Calculated properties

| compound | space group | system | functional | remark | result |
|---|---|---|---|---|---|
| CaYAlO4 (CALYO) | I4mm, tetragonal | - | r2SCAN | - | net magnetic moment μ 0.00 Bohr magnetons per atom |
| AlBr3Th3 | Pm-3m, cubic | - | PBEsol | - | enthalpy of formation -0.74 eV per atom |
| IrLi3Pd2 | P-6m2, hexagonal | - | r2SCAN | - | mass per unit volume 8.71 g cm⁻³; electronic DOS g(EF) 0.45 per eV per atom |
| AuCuI2 | Pccm, orthorhombic | - | r2SCAN | - | conduction-band effective mass 0.24 m0 |
| Cs2Cu2SnS4 | C2 | - | r2SCAN | - | enthalpy of formation -0.82 eV per atom |
| Li4(BH4)Cl3 | P31c | - | PBEsol | - | mass per unit volume 1.50 g cm⁻³ |
| La3YI2O12Cl2 | P21212 | compare: mixture | PBEsol against the same mixture | - | PBEsol decomposition energy ΔE_decomp (compound minus competing-phase mixture) 17 meV atom⁻¹ |
| GaHoO3 | P63cm, hexagonal | - | r2SCAN | without LO-TO splitting | highest-frequency Γ mode without LO–TO splitting 725 cm-1 |